Compound; Symmetry; System; Functional; Remark; Result
Zr3TiPt4Si4; Pm; neutral antisite Ti on the Zr sublattice (next to 6 Pt, 5 Si, 2 Ti and 2 Zr), pure-element reservoirs, 24-atom supercell; GGA-PBEsol; -; energy of formation 0.6 eV
Sc3Al2N5; C2/m; (100) facet, film thickness 8.8 Å; GGA-PBEsol; -; electron affinity (EA) 3.1 eV
IrNiCuAl3; P4mm; (110) surface, 8.4 Å film; GGA-PBE; -; γ_surf 1.4 J/m^2
Si3Ge5; P-43m; -; GGA-PBE; -; volume per atom 23 Å3/atom
CoNiCu; I4mm; (110) surface, 3.5 Å film; r²SCAN; -; net magnetization 0.9 Bohr magnetons per atom
In2Ga2As3Sb; Cm; -; GGA-PBEsol; -; minimum interatomic distance 2.469 Å
Ti2Nb2CN3; I4/mmm; P substituting for N (next to 2 Nb and 4 Ti), 1 in 12; LAK; doubtful: it includes the strain energy of another functional's geometry; ΔE_sub 2.9 eV
SrBiO2Br; Cmcm; (100) facet, film thickness 8.8 Å; GGA-PBE; -; γ_surf 0.8 J/m^2
HfZrS4; C2/m; 2D sheet, thickness of 2 layers; HSE06@PBE; -; E_vac − E_VBM 6.9 eV
MgIn3; I4/mmm; (100) facet, film thickness 4.6 Å; GGA-PBE; -; DOS near E_F (about ±0.2 eV) 0.648 states/eV per atom
Na3OCl; Pm-3m; -; vdW-DF-C09; -; "calculated largest E_g near the Fermi energy 2.237 eV; calculated occupied-unoccupied gap 2.237 eV"
Ba3Sr; Fm-3m; -; GGA-PBEsol; -; volume per atom 56 Å3/atom